formula & method & remark & result \\
\hline
P6$_{3}$/mmc MnSb (10-10) covered by Fm-3m Co$_{2}$FeAl (110) & r2SCAN+rVV10 & - & work of separation 2.50 J/m^2; shortest distance across the interface 2.48 Å; contact potential difference (CPD) 0.146 eV \\
P2$_{1}$3 RhSi (111) covered by Pmmn Ag$_{3}$Sn (100), fit 2 & r2SCAN+rVV10 & - & work of separation 2.31 J/m^2; shortest distance across the interface 2.47 Å; contact potential difference (CPD) -0.496 eV \\
Pm-3m TmIn3(110) on Im-3m Nb(110) & r2SCAN+rVV10 & - & work of separation 2.89 J/m^2; shortest distance across the interface 2.84 Å; contact potential difference (CPD) -0.585 eV \\
P-6m2 MoP (10-10) covered by I4/mcm Nb$_{5}$Si$_{3}$ (100) & r2SCAN+rVV10 & - & work of separation 3.65 J/m^2; shortest distance across the interface 2.37 Å; contact potential difference (CPD) -1.41 eV \\
P4/nmm SmSF (001) covered by Pnma CaTiO$_{3}$ (010) & r2SCAN+rVV10 & - & work of separation 1.15 J/m^2; shortest distance across the interface 2.31 Å; interface dipole -3.11 eV \\
VAgP$_{2}$S$_{6}$ (2L) & r2SCAN+rVV10 & this method failed a lab check: work of separation & work of separation 0.253 J/m^2 \\
Fd-3m Si (110) covered by Pbcm TlF (100) & r2SCAN+rVV10 & - & work of separation 0.282 J/m^2; shortest distance across the interface 3.00 Å; interface dipole -0.999 eV \\
Pnma Ca$_{2}$SiO$_{4}$ (010) covered by Pm-3m ScAl$_{3}$ (111), fit 2 & r2SCAN+rVV10 & this method failed a lab check: work of separation & work of separation 1.03 J/m^2 \\
P6$_{3}$/mmc Pm (0001) covered by Im-3m Na (110) & r2SCAN+rVV10 & - & work of separation 0.985 J/m^2; shortest distance across the interface 3.49 Å; contact potential difference (CPD) -0.470 eV \\
P6$_{3}$mc ZnO (11-20) covered by R-3 CaPtF$_{6}$ (01-12) & r2SCAN+rVV10 & - & work of separation 0.917 J/m^2; shortest distance across the interface 2.13 Å; interface dipole 0.523 eV \\
Pmc21 AlInN2(100) [wurtzite (11-20)] on R-3m RbLuO2(0001) & r2SCAN+rVV10 & - & work of separation 0.398 J/m^2; shortest distance across the interface 3.06 Å; interface dipole 2.06 eV \\
Fm-3m SrSe (100) covered by I4/mmm Ba$_{2}$HfS$_{4}$ (001) & r2SCAN+rVV10 & - & work of separation 0.422 J/m^2; shortest distance across the interface 3.11 Å; interface dipole -0.361 eV \\
P6$_{3}$/mmc Sr (0001) covered by I4/mmm In (101) & r2SCAN+rVV10 & - & work of separation 1.48 J/m^2; shortest distance across the interface 3.30 Å; contact potential difference (CPD) 1.22 eV \\
P21/m Ta2Se3(10-1) on Pm-3m ScF3(110) & r2SCAN+rVV10 & this method failed a lab check: work of separation & work of separation 0.422 J/m^2 \\
P4/mbm Nb$_{3}$B$_{2}$ (100) covered by Pm-3m YPd$_{3}$ (100) & r2SCAN+rVV10 & - & work of separation 4.36 J/m^2; shortest distance across the interface 2.14 Å; contact potential difference (CPD) 1.34 eV \\
cubic silicon (100) grown on rhombohedral barium hexafluorostannate (10-10) & r2SCAN+rVV10 & - & work of separation 0.376 J/m^2; shortest distance across the interface 1.83 Å; interface dipole 1.19 eV \\